Simulation summary

compound, case, method, remark, "log10 γ at 300 °C, γ = reaction probability per gas-surface collision"
surface reaction MoO2Cl2_ads → MoO2Cl_ads + Cl_ads on Mo(321) with 5.4 × 10¹⁴ cm⁻² of preadsorbed Si, 1.11 nm² cell, harmonic transition-state theory on rev-vdW-DF2, "this method missed its lab check on clean surfaces' barriers; the barrier may be too high, as the path starts above the reactants' lowest state; may be too fast, as any rise to the separated fragments isn't counted", 0.0